Simulation summary

compound & space group & case & method & remark & result \\
\hline
Li4Cu5 & I4/mmm & - & GGA-PBEsol & - & density of states within about 0.2 eV of the Fermi level 0.290 states/eV per atom \\
orthorhombic plutonium & Fddd & - & HSE06 hybrid DFT & - & density of states within about 0.2 eV of the Fermi level 0.828 states/eV per atom; mean Fermi velocity 3.377 10⁵ m/s \\
hexagonal ordered Cd2PdGa0.5Al0.5 & P-6m2 & +2.4% biaxial (0001) strain at constant perpendicular cell length & r2SCAN meta-GGA & - & density of states within about 0.2 eV of the Fermi level 0.234 states/eV per atom; mean in-plane stress, positive in tension 5.264 GPa \\
tetragonal CoRu8 & I4/mmm & - & r2SCAN meta-GGA & - & density of states within about 0.2 eV of the Fermi level 1.065 states/eV per atom \\
L12 Pt3Al & - & (110) biaxial strain, ε = -0.8% & MN12-SX & - & density of states within about 0.2 eV of the Fermi level 0.486 states/eV per atom; mean Fermi velocity 5.299 10⁵ m/s \\
orthorhombic La3Pb4 & Immm & - & HSE06 hybrid DFT & - & density of states within about 0.2 eV of the Fermi level 0.499 states/eV per atom \\
monoclinic Hf2Pd3Au4 & C2/m & under uniaxial strain of +0.8% in the [010] direction & GAM & - & density of states within about 0.2 eV of the Fermi level 0.367 states/eV per atom \\
A15 Ti3Ir & - & under uniaxial strain of +2.25% in the [110] direction & revTPSS & doubtful: the cells may differ in a second way, such as a distortion that only some of them made, so their differences needn't come from the stated change & density of states within about 0.2 eV of the Fermi level 1.200 states/eV per atom \\
hexagonal Mo2CrN & P63/mmc & - & mBEEF & - & density of states within about 0.2 eV of the Fermi level 0.595 states/eV per atom; spin polarisation near the Fermi level 44.17 %; largest spin moment on one atom 3.128 μB \\
trigonal Mg2VO3 & P-3m1 & - & GGA-PBEsol & - & density of states within about 0.2 eV of the Fermi level 0.286 states/eV per atom \\
orthorhombic YIrGe2 & Cmcm & - & DFT-LDA & - & density of states within about 0.2 eV of the Fermi level 0.421 states/eV per atom \\
Ta2W2Cu & I4/mmm & - & GGA-PBEsol & - & density of states within about 0.2 eV of the Fermi level 0.619 states/eV per atom; shear modulus (Hill average) 86.41 GPa; Young's modulus (Hill average) 232.0 GPa; elastic constant C11 349.4 GPa; elastic constant C12 212.7 GPa; elastic constant C13 196.1 GPa \\